Au5Cu2 (C2/c) by r²SCAN → minimum distance between any two atoms 2.681 Å
TiHf₂Se₄Te₂ (C2/m), nanosheet, 2-layer-thick film by rVV10 → D(E) averaged from about 0.2 eV below to about 0.2 eV above EF 0.288 states/eV per atom
Cs5CuSb2 (R-3m), (11-20) surface, 6.3 Å film by r²SCAN → ionization potential (IP) 1.46 eV
tin sesquiselenide(010) slab (Pnma), film thickness 8.0 Å by GGA-PBEsol (remark: doubtful: the cells may differ in a second way, such as a distortion that only some of them made, so their differences needn't come from the stated change) → E_vac − E_CBM 4.25 eV
Al₃InP₂As₂ (R3m), point defect Se_P (next to 1 Al and 3 In), 1 out of 8 by r²SCAN → a 4.028 Å, lattice parameter c 39.43 Å, average distance from the dopant site to its 4 nearest neighbors 2.627 Å, volumetric strain based on volume per atom 0.559 %
ScY₃O₆ (Cmc2₁), point defect V_Sc×, 40-atom simulation cell by LDA → net spin magnetization integrated over the cell 3 Bohr magnetons, max. atomic spin moment ms 0.662 Bohr magnetons
NiCuTe (F-43m) by HSEsol → D(E) averaged from about 0.4 eV below to about 0.4 eV above EF 0.394 states/eV per atom
SrCuSn2 (Cmcm), (001) surface, 4.5 Å film by HSEsol → calculated bandgap 0.00 eV
Sn₄Cu₃Ag₉ (Pm), point defect Ge_Sn (site 4 of 4), 1 out of 8 by r²SCAN → D(E) averaged from about 0.4 eV below to about 0.4 eV above EF 0.278 states/eV per atom
LaAuS2 (Pbcm), As substituting for S (5-fold site), 1 in 16 by r2SCAN+rVV10 → net spin magnetization integrated over the cell 1 Bohr magnetons, max. atomic spin moment ms 0.260 Bohr magnetons
SnGe₁₂Si₃ (Pm) by HSE → calculated widest DOS gap near the Fermi level EF 0.652 eV, calculated energy gap between occupied and unoccupied states 0.652 eV
CaAu7 (Fm-3m), neutral Au vacancy (next to 10 Au and 2 Ca), 32-atom cell, Au-rich by MS-B86bl (remark: doubtful: it includes the strain energy of another functional's geometry) → defect formation enthalpy ΔHf 0.37 eV
Ca2Rh3As (R-3m), neutral B interstitial, 24-atom cell, from the pure elements by r²SCAN → defect formation enthalpy ΔHf 1.46 eV
Sr2Ir3AgGa4 (C222), Si substituting for Ga (site 3 of 3), 1 in 12 by GGA-PBEsol → substitution energy -0.56 eV
CrRb₂H₅ (P4/mmm), point defect V_Rb×, 32 atoms per supercell, pure elements as reference by GGA-PBEsol (remark: not the ground state) → defect formation enthalpy ΔHf 3.06 eV
Hf2ZrSe6, neutral Se vacancy (next to 3 Hf) in a sheet, 27-atom cell by GGA-PBEsol (remark: doubtful) → WF 4.90 eV